At the r2SCAN + Boltzmann transport with a constant mean free path level, LaNi2Al3 [Cmcm] (r2SCAN structure, axes c < b < a) (remark: this method missed its lab check; the mean Hall coefficient's sign depends on the scattering that is assumed; the bands' parts of the mean Hall coefficient nearly cancel, so unequal scattering could change even its sign) shows an ordinary Hall effect (OHE) coefficient in a weak a-axis magnetic field at 295 K (negative for electrons) of 3.23 ×10⁻¹⁰ m³/C, an ordinary RH at 295 K (H ∥ b, low-field limit, negative if electron-like) of 2.20 ×10⁻¹⁰ m³/C, a low-field ordinary Hall coefficient RH at 295 K for B ∥ c of -6.78 ×10⁻¹⁰ m³/C and a low-field ordinary Hall constant at 295 K, averaged over field directions (positive if hole-like) of -0.449 ×10⁻¹⁰ m³/C.
According to r2SCAN with spin–orbit coupling + Boltzmann transport with a constant relaxation time, MoSn2 [P6222] (r2SCAN structure) (remark: the same calculation in r2SCAN missed its lab check on Hall coefficients for a constant mean free path; so anisotropic that a polycrystal's value can lie far from the mean) has an ordinary Hall effect (OHE) coefficient in a weak a-axis magnetic field at 295 K (negative for electrons) of 13.6 ×10⁻¹⁰ m³/C, a low-field ordinary Hall coefficient RH at 295 K for B ∥ c of -8.89 ×10⁻¹⁰ m³/C and a low-field ordinary Hall constant at 295 K, averaged over field directions (positive if hole-like) of 6.13 ×10⁻¹⁰ m³/C.
According to r2SCAN with spin–orbit coupling + Boltzmann transport with a constant relaxation time, YRu4Sn6 [I-42m] (r2SCAN lattice parameters and atomic positions) (remark: the same calculation in r2SCAN missed its lab check on Hall coefficients for a constant mean free path) has an ordinary Hall effect (OHE) coefficient in a weak a-axis magnetic field at 295 K (negative for electrons) of 4.30 ×10⁻¹⁰ m³/C, a low-field ordinary Hall coefficient RH at 295 K for B ∥ c of 18.0 ×10⁻¹⁰ m³/C and a low-field ordinary Hall constant at 295 K, averaged over field directions (positive if hole-like) of 8.88 ×10⁻¹⁰ m³/C.
At the r2SCAN with spin–orbit coupling + Boltzmann transport with a constant relaxation time level, Heusler Ni2CuSn (r2SCAN lattice parameters and atomic positions) (remark: the same calculation in r2SCAN missed its lab check on Hall coefficients for a constant mean free path; the lattice has imaginary phonons at 295 K in one or more functionals) shows a low-field ordinary Hall constant at 295 K (positive if hole-like) of 0.279 ×10⁻¹⁰ m³/C.
At the r2SCAN with spin–orbit coupling + Boltzmann transport with a constant mean free path level, RhTe2 (rhodium ditelluride) [Pa-3] (r2SCAN lattice parameters and atomic positions) (remark: the same calculation in r2SCAN missed its lab check) shows a low-field ordinary Hall constant at 295 K (positive if hole-like) of -2.19 ×10⁻¹⁰ m³/C.
At the HSE06 + Boltzmann transport with a constant relaxation time level, Ca2Ni12As7 [P-6] (r2SCAN lattice parameters and atomic positions) (remark: the same calculation in r2SCAN missed its lab check on Hall coefficients for a constant mean free path; the mean Hall coefficient's sign depends on the scattering that is assumed; so anisotropic that a polycrystal's value can lie far from the mean) shows an ordinary Hall effect (OHE) coefficient in a weak a-axis magnetic field at 295 K (negative for electrons) of 1.54 ×10⁻¹⁰ m³/C, a low-field ordinary Hall coefficient RH at 295 K for B ∥ c of -4.44 ×10⁻¹⁰ m³/C and a low-field ordinary Hall constant at 295 K, averaged over field directions (positive if hole-like) of -0.454 ×10⁻¹⁰ m³/C.
At the r2SCAN with spin–orbit coupling + Boltzmann transport with a constant mean free path level, L12 NaPb3 (r2SCAN lattice parameters and atomic positions) (remark: the same calculation in r2SCAN missed its lab check) shows a low-field ordinary Hall constant at 295 K (positive if hole-like) of -2.99 ×10⁻¹⁰ m³/C.
At the HSE06 + Boltzmann transport with a constant mean free path level, La2Zn5Pb [Cmcm] (r²SCAN geometry, a < c < b setting) (remark: the same calculation in r2SCAN missed its lab check; a component's sign depends on the scattering that is assumed; so anisotropic that a polycrystal's value can lie far from the mean) shows an ordinary Hall effect (OHE) coefficient in a weak a-axis magnetic field at 295 K (negative for electrons) of -6.16 ×10⁻¹⁰ m³/C, an ordinary RH at 295 K (H ∥ b, low-field limit, negative if electron-like) of 1.81 ×10⁻¹⁰ m³/C, a low-field ordinary Hall coefficient RH at 295 K for B ∥ c of 0.062 ×10⁻¹⁰ m³/C and a low-field ordinary Hall constant at 295 K, averaged over field directions (positive if hole-like) of -1.43 ×10⁻¹⁰ m³/C.
According to r2SCAN + Boltzmann transport with electron-phonon scattering, LiPtAl2 [Fm-3m] (remark: this method missed its lab check on Hall coefficients for a constant mean free path) has a low-field ordinary Hall constant at 295 K (positive if hole-like) of 1.90 ×10⁻¹⁰ m³/C and a μ_Hall (T = 295 K, e-ph scattering only) of 30 cm2/V·s.
According to LAK + Boltzmann transport with a constant relaxation time, koutekite (Cu5As2) (geometry optimized at the r²SCAN level, axis convention c < a < b) (remark: the same calculation in r2SCAN missed its lab check on Hall coefficients for a constant mean free path) has an ordinary Hall effect (OHE) coefficient in a weak a-axis magnetic field at 295 K (negative for electrons) of 0.810 ×10⁻¹⁰ m³/C, an ordinary RH at 295 K (H ∥ b, low-field limit, negative if electron-like) of 0.656 ×10⁻¹⁰ m³/C, a low-field ordinary Hall coefficient RH at 295 K for B ∥ c of 1.51 ×10⁻¹⁰ m³/C and a low-field ordinary Hall constant at 295 K, averaged over field directions (positive if hole-like) of 0.994 ×10⁻¹⁰ m³/C.
According to r2SCAN + Boltzmann transport with a constant mean free path, CaHg3 [P63/mmc] (r2SCAN lattice parameters and atomic positions) (remark: this method missed its lab check; a component's sign depends on the scattering that is assumed) has an ordinary Hall effect (OHE) coefficient in a weak a-axis magnetic field at 295 K (negative for electrons) of -2.67 ×10⁻¹⁰ m³/C, a low-field ordinary Hall coefficient RH at 295 K for B ∥ c of 0.496 ×10⁻¹⁰ m³/C and a low-field ordinary Hall constant at 295 K, averaged over field directions (positive if hole-like) of -1.62 ×10⁻¹⁰ m³/C.
According to r2SCAN + Boltzmann transport with a constant mean free path, LaAg2 [Imma] (r2SCAN-relaxed structure, a < b < c) (remark: this method missed its lab check; a component's sign depends on the scattering that is assumed; the bands' parts of the mean Hall coefficient nearly cancel, so unequal scattering could change even its sign) has an ordinary Hall effect (OHE) coefficient in a weak a-axis magnetic field at 295 K (negative for electrons) of -2.76 ×10⁻¹⁰ m³/C, an ordinary RH at 295 K (H ∥ b, low-field limit, negative if electron-like) of 0.605 ×10⁻¹⁰ m³/C, a low-field ordinary Hall coefficient RH at 295 K for B ∥ c of 0.076 ×10⁻¹⁰ m³/C and a low-field ordinary Hall constant at 295 K, averaged over field directions (positive if hole-like) of -0.692 ×10⁻¹⁰ m³/C.
At the r2SCAN + Boltzmann transport with a constant relaxation time level, Pu2C3-type yttrium sesquicarbide (r2SCAN lattice parameters and atomic positions) (remark: this method missed its lab check on Hall coefficients for a constant mean free path) shows a low-field ordinary Hall constant at 295 K (positive if hole-like) of 18.2 ×10⁻¹⁰ m³/C.
At the HSE06 + Boltzmann transport with a constant relaxation time level, Y3Ni6Al2 [Im-3m] (r2SCAN lattice parameters and atomic positions) (remark: the same calculation in r2SCAN missed its lab check on Hall coefficients for a constant mean free path; the mean Hall coefficient's sign depends on the scattering that is assumed) shows a low-field ordinary Hall constant at 295 K (positive if hole-like) of -2.65 ×10⁻¹⁰ m³/C.
According to r2SCAN + Boltzmann transport with a constant mean free path, Nb4B3C2 [Cmcm] (geometry optimized at the r²SCAN level, axis convention c < a < b) (remark: this method missed its lab check; so anisotropic that a polycrystal's value can lie far from the mean) has an ordinary Hall effect (OHE) coefficient in a weak a-axis magnetic field at 295 K (negative for electrons) of -5.41 ×10⁻¹⁰ m³/C, an ordinary RH at 295 K (H ∥ b, low-field limit, negative if electron-like) of -5.63 ×10⁻¹⁰ m³/C, a low-field ordinary Hall coefficient RH at 295 K for B ∥ c of -4.85 ×10⁻¹⁰ m³/C and a low-field ordinary Hall constant at 295 K, averaged over field directions (positive if hole-like) of -5.30 ×10⁻¹⁰ m³/C.
At the LAK + Boltzmann transport with a constant relaxation time level, La2Zn5Sn [Cmcm] (r²SCAN geometry, a < c < b setting) (remark: the same calculation in r2SCAN missed its lab check on Hall coefficients for a constant mean free path; the mean Hall coefficient's sign depends on the scattering that is assumed; so anisotropic that a polycrystal's value can lie far from the mean) shows an ordinary Hall effect (OHE) coefficient in a weak a-axis magnetic field at 295 K (negative for electrons) of -5.01 ×10⁻¹⁰ m³/C, an ordinary RH at 295 K (H ∥ b, low-field limit, negative if electron-like) of 2.42 ×10⁻¹⁰ m³/C, a low-field ordinary Hall coefficient RH at 295 K for B ∥ c of 8.44 ×10⁻¹⁰ m³/C and a low-field ordinary Hall constant at 295 K, averaged over field directions (positive if hole-like) of 1.95 ×10⁻¹⁰ m³/C.
According to PBEsol + Boltzmann transport with a constant relaxation time, LuPtSi [Pnma] (r2SCAN structure, axes b < a < c) (remark: the same calculation in r2SCAN missed its lab check on Hall coefficients for a constant mean free path; so anisotropic that a polycrystal's value can lie far from the mean) has an ordinary Hall effect (OHE) coefficient in a weak a-axis magnetic field at 295 K (negative for electrons) of 5.89 ×10⁻¹⁰ m³/C, an ordinary RH at 295 K (H ∥ b, low-field limit, negative if electron-like) of 0.713 ×10⁻¹⁰ m³/C, a low-field ordinary Hall coefficient RH at 295 K for B ∥ c of 3.24 ×10⁻¹⁰ m³/C and a low-field ordinary Hall constant at 295 K, averaged over field directions (positive if hole-like) of 3.28 ×10⁻¹⁰ m³/C.
At the LAK + Boltzmann transport with a constant mean free path level, ZrMoSi [Pnma] (crystal structure from r2SCAN, cell edges b, a, c in order of increasing length) (remark: the same calculation in r2SCAN missed its lab check; a component's sign depends on the scattering that is assumed) shows an ordinary Hall effect (OHE) coefficient in a weak a-axis magnetic field at 295 K (negative for electrons) of 1.98 ×10⁻¹⁰ m³/C, an ordinary RH at 295 K (H ∥ b, low-field limit, negative if electron-like) of -3.56 ×10⁻¹⁰ m³/C, a low-field ordinary Hall coefficient RH at 295 K for B ∥ c of 1.93 ×10⁻¹⁰ m³/C and a low-field ordinary Hall constant at 295 K, averaged over field directions (positive if hole-like) of 0.119 ×10⁻¹⁰ m³/C.
At the PBEsol + Boltzmann transport with a constant mean free path level, CaRu2P2 [I4/mmm] (r2SCAN structure) (remark: the same calculation in r2SCAN missed its lab check) shows an ordinary Hall effect (OHE) coefficient in a weak a-axis magnetic field at 295 K (negative for electrons) of 2.17 ×10⁻¹⁰ m³/C, a low-field ordinary Hall coefficient RH at 295 K for B ∥ c of -3.50 ×10⁻¹⁰ m³/C and a low-field ordinary Hall constant at 295 K, averaged over field directions (positive if hole-like) of 0.279 ×10⁻¹⁰ m³/C.
At the LAK + Boltzmann transport with a constant mean free path level, Sc2Os5B4 [Pbam] (geometry optimized at the r²SCAN level, axis convention c < a < b) (remark: the same calculation in r2SCAN missed its lab check; so anisotropic that a polycrystal's value can lie far from the mean) shows an ordinary Hall effect (OHE) coefficient in a weak a-axis magnetic field at 295 K (negative for electrons) of 19.4 ×10⁻¹⁰ m³/C, an ordinary RH at 295 K (H ∥ b, low-field limit, negative if electron-like) of -42.8 ×10⁻¹⁰ m³/C, a low-field ordinary Hall coefficient RH at 295 K for B ∥ c of -18.9 ×10⁻¹⁰ m³/C and a low-field ordinary Hall constant at 295 K, averaged over field directions (positive if hole-like) of -14.1 ×10⁻¹⁰ m³/C.
At the HSE06 + Boltzmann transport with a constant relaxation time level, Ti3SiC2 (titanium silicon carbide) [P63/mmc] (r2SCAN lattice parameters and atomic positions) (remark: the same calculation in r2SCAN missed its lab check on Hall coefficients for a constant mean free path) shows an ordinary Hall effect (OHE) coefficient in a weak a-axis magnetic field at 295 K (negative for electrons) of -6.48 ×10⁻¹⁰ m³/C, a low-field ordinary Hall coefficient RH at 295 K for B ∥ c of 0.503 ×10⁻¹⁰ m³/C and a low-field ordinary Hall constant at 295 K, averaged over field directions (positive if hole-like) of -4.16 ×10⁻¹⁰ m³/C.
According to r2SCAN with spin–orbit coupling + Boltzmann transport with a constant mean free path, B2 PdAl [Pm-3m] (r2SCAN structure) (remark: the same calculation in r2SCAN missed its lab check) has a low-field ordinary Hall constant at 295 K (positive if hole-like) of 0.649 ×10⁻¹⁰ m³/C.
At the PBEsol + Boltzmann transport with a constant relaxation time level, Ca2Pd3Ge [R-3m] (r2SCAN structure) (remark: the same calculation in r2SCAN missed its lab check on Hall coefficients for a constant mean free path; a component's sign depends on the scattering that is assumed) shows an ordinary Hall effect (OHE) coefficient in a weak a-axis magnetic field at 295 K (negative for electrons) of -2.84 ×10⁻¹⁰ m³/C, a low-field ordinary Hall coefficient RH at 295 K for B ∥ c of -1.29 ×10⁻¹⁰ m³/C and a low-field ordinary Hall constant at 295 K, averaged over field directions (positive if hole-like) of -2.32 ×10⁻¹⁰ m³/C.
At the r2SCAN + Boltzmann transport with a constant mean free path level, Bi2Ta3S6 [P63/mcm] (r2SCAN structure) (remark: this method missed its lab check) shows an ordinary Hall effect (OHE) coefficient in a weak a-axis magnetic field at 295 K (negative for electrons) of 9.39 ×10⁻¹⁰ m³/C, a low-field ordinary Hall coefficient RH at 295 K for B ∥ c of 27.6 ×10⁻¹⁰ m³/C and a low-field ordinary Hall constant at 295 K, averaged over field directions (positive if hole-like) of 15.4 ×10⁻¹⁰ m³/C.
At the r2SCAN with spin–orbit coupling + Boltzmann transport with a constant mean free path level, CaCuBi [P63/mmc] (r2SCAN structure) (remark: the same calculation in r2SCAN missed its lab check; without dispersion, so weakly bound layers or chains may lie too far apart; its Fermi surface is small, so slight doping could change this greatly; it has a gap, or nearly one, in some functional, so may be no metal; the mean Hall coefficient's sign depends on the scattering that is assumed; so anisotropic that a polycrystal's value can lie far from the mean) shows an ordinary Hall effect (OHE) coefficient in a weak a-axis magnetic field at 295 K (negative for electrons) of -257 ×10⁻¹⁰ m³/C, a low-field ordinary Hall coefficient RH at 295 K for B ∥ c of -23.9 ×10⁻¹⁰ m³/C and a low-field ordinary Hall constant at 295 K, averaged over field directions (positive if hole-like) of -179 ×10⁻¹⁰ m³/C.
At the r2SCAN with spin–orbit coupling + Boltzmann transport with a constant mean free path level, ZrCuGe [Pnma] (crystal structure from r2SCAN, cell edges b, a, c in order of increasing length) (remark: the same calculation in r2SCAN missed its lab check) shows an ordinary Hall effect (OHE) coefficient in a weak a-axis magnetic field at 295 K (negative for electrons) of 3.49 ×10⁻¹⁰ m³/C, an ordinary RH at 295 K (H ∥ b, low-field limit, negative if electron-like) of 3.46 ×10⁻¹⁰ m³/C, a low-field ordinary Hall coefficient RH at 295 K for B ∥ c of 1.01 ×10⁻¹⁰ m³/C and a low-field ordinary Hall constant at 295 K, averaged over field directions (positive if hole-like) of 2.65 ×10⁻¹⁰ m³/C.
According to PBEsol + Boltzmann transport with a constant mean free path, Nb5Ni4P4 [I4/m] (r2SCAN lattice parameters and atomic positions) (remark: the same calculation in r2SCAN missed its lab check; a component's sign depends on the scattering that is assumed) has an ordinary Hall effect (OHE) coefficient in a weak a-axis magnetic field at 295 K (negative for electrons) of 1.17 ×10⁻¹⁰ m³/C, a low-field ordinary Hall coefficient RH at 295 K for B ∥ c of 1.74 ×10⁻¹⁰ m³/C and a low-field ordinary Hall constant at 295 K, averaged over field directions (positive if hole-like) of 1.36 ×10⁻¹⁰ m³/C.
At the HSE06 + Boltzmann transport with a constant mean free path level, Na2CdPb [F-43m] (r2SCAN lattice parameters and atomic positions) (remark: the same calculation in r2SCAN missed its lab check) shows a low-field ordinary Hall constant at 295 K (positive if hole-like) of -23.4 ×10⁻¹⁰ m³/C.
According to HSE06 + Boltzmann transport with a constant relaxation time, Mg3Ni2Ga [Fd-3m] (r2SCAN structure) (remark: the same calculation in r2SCAN missed its lab check on Hall coefficients for a constant mean free path) has a low-field ordinary Hall constant at 295 K (positive if hole-like) of -0.715 ×10⁻¹⁰ m³/C.
According to r2SCAN + Boltzmann transport with a constant mean free path, D022 niobium trialuminide (r2SCAN lattice parameters and atomic positions) (remark: this method missed its lab check; the mean Hall coefficient's sign depends on the scattering that is assumed) has an ordinary Hall effect (OHE) coefficient in a weak a-axis magnetic field at 295 K (negative for electrons) of -4.44 ×10⁻¹⁰ m³/C, a low-field ordinary Hall coefficient RH at 295 K for B ∥ c of 82.8 ×10⁻¹⁰ m³/C and a low-field ordinary Hall constant at 295 K, averaged over field directions (positive if hole-like) of 24.6 ×10⁻¹⁰ m³/C.
According to PBEsol + Boltzmann transport with a constant mean free path, ZrVP [Pnma] (r2SCAN structure, axes b < a < c) (remark: the same calculation in r2SCAN missed its lab check; the mean Hall coefficient's sign depends on the scattering that is assumed) has an ordinary Hall effect (OHE) coefficient in a weak a-axis magnetic field at 295 K (negative for electrons) of 1.66 ×10⁻¹⁰ m³/C, an ordinary RH at 295 K (H ∥ b, low-field limit, negative if electron-like) of 1.83 ×10⁻¹⁰ m³/C, a low-field ordinary Hall coefficient RH at 295 K for B ∥ c of -4.56 ×10⁻¹⁰ m³/C and a low-field ordinary Hall constant at 295 K, averaged over field directions (positive if hole-like) of -0.358 ×10⁻¹⁰ m³/C.
At the r2SCAN with spin–orbit coupling + Boltzmann transport with a constant mean free path level, Ba2Bi3 [Immm] (r2SCAN-relaxed structure, a < b < c) (remark: the same calculation in r2SCAN missed its lab check; without dispersion, so weakly bound layers or chains may lie too far apart; a component's sign depends on the scattering that is assumed; so anisotropic that a polycrystal's value can lie far from the mean) shows an ordinary Hall effect (OHE) coefficient in a weak a-axis magnetic field at 295 K (negative for electrons) of -13.7 ×10⁻¹⁰ m³/C, an ordinary RH at 295 K (H ∥ b, low-field limit, negative if electron-like) of 4.32 ×10⁻¹⁰ m³/C, a low-field ordinary Hall coefficient RH at 295 K for B ∥ c of 9.96 ×10⁻¹⁰ m³/C and a low-field ordinary Hall constant at 295 K, averaged over field directions (positive if hole-like) of 0.200 ×10⁻¹⁰ m³/C.